DFT results

- trigonal RhCuAl intermetallic (P3̄m1): SevenNet-0 (machine-learned potential) (remark: without LO-TO splitting) maximum zone-center phonon frequency (no LO-TO splitting) 282 cm^-1
- trigonal magnesium gallium selenide Mg₂Ga₂Se₅ (P3̄m1): r2SCAN+D3(BJ) (remark: without LO-TO splitting) maximum zone-center phonon frequency (no LO-TO splitting) 341 cm^-1
- rhombohedral magnesium cadmium zinc oxide Mg₂CdZnO₄ (R3m): r²SCAN (remark: without LO-TO splitting) maximum zone-center phonon frequency (no LO-TO splitting) 610 cm^-1
- Y2Zn2AsSbO2 (P4mm): PET-MAD-S 1.6 (machine-learned potential) (remark: without LO-TO splitting) maximum zone-center phonon frequency (no LO-TO splitting) 496 cm^-1
- trigonal HfSrP₂O₈ (P3̄): HISS+SOC (remark: without LO-TO splitting) maximum zone-center phonon frequency (no LO-TO splitting) 1270 cm^-1
- orthorhombic Hg₃S₂Se (Imm2), fixed Cd₃S₂Se cell: r²SCAN (remark: without LO-TO splitting) maximum zone-center phonon frequency (no LO-TO splitting) 280 cm^-1
- orthorhombic rubidium sodium hydride RbNa₂H₃ (Immm), +1.5% [001] uniaxial strain: r²SCAN (remark: without LO-TO splitting) maximum zone-center phonon frequency (no LO-TO splitting) 871 cm^-1
- trigonal V₂Ti₄CN₅ (P3m1): GGA-PBEsol (remark: without LO-TO splitting) maximum zone-center phonon frequency (no LO-TO splitting) 755 cm^-1
- orthorhombic InSc₃BN₅ (Imm2): r²SCAN (remark: without LO-TO splitting) maximum zone-center phonon frequency (no LO-TO splitting) 688 cm^-1
- monoclinic Sr₂N₂Cl (C2/c), -3% biaxial strain parallel to (001), zero out-of-plane strain: MACE-MPA-0 (machine-learned potential) (remark: without LO-TO splitting) maximum zone-center phonon frequency (no LO-TO splitting) 1295 cm^-1
- monoclinic Nb₃Ge₅As (C2): r²SCAN (remark: without LO-TO splitting) maximum zone-center phonon frequency (no LO-TO splitting) 261 cm^-1
- orthorhombic V₂Mn₃Al intermetallic (Cmmm), -0.8% [100] uniaxial strain: PET-OMat-S (machine-learned potential) (remark: without LO-TO splitting) maximum zone-center phonon frequency (no LO-TO splitting) 410 cm^-1
- K2CdSiS4 (I-42m): HSE (remark: without LO-TO splitting) maximum zone-center phonon frequency (no LO-TO splitting) 508 cm^-1
- cubic Cu₇Sn intermetallic (Fm3̄m): GGA-PBEsol (remark: without LO-TO splitting) maximum zone-center phonon frequency (no LO-TO splitting) 262 cm^-1
- tetragonal Ga₂MgSiN₄ (I4̄2m), at 6 GPa: GGA-PBEsol (remark: without LO-TO splitting) maximum zone-center phonon frequency (no LO-TO splitting) 822 cm^-1
- trigonal SnGe₃Si₈ (P3m1): GGA-PBEsol (remark: without LO-TO splitting) maximum zone-center phonon frequency (no LO-TO splitting) 472 cm^-1